DFT results

According to MACE-MPA-0 (machine-learned potential), AgNi [R-3m] has a Voigt–Reuss–Hill shear modulus of 48.37 GPa, a Young's modulus (Voigt–Reuss–Hill average) of 128.2 GPa, an elastic stiffness constant C11 of 215.3 GPa, an elastic stiffness constant C12 of 98.38 GPa, an elastic stiffness constant C13 of 69.52 GPa and an elastic stiffness constant C33 of 201.6 GPa.

At the SevenNet-l3i5 (machine-learned potential) level, ScTaO4 [Cmmm] shows a Voigt–Reuss–Hill shear modulus of 87.81 GPa, a Young's modulus (Voigt–Reuss–Hill average) of 228.9 GPa, a Poisson's ratio from the Hill-averaged bulk and shear moduli of 0.303, an aggregate compressional wave velocity V_P of 6.876 km/s, a v_t (polycrystal) of 3.655 km/s and a Debye characteristic temperature from elastic data of 528.1 K.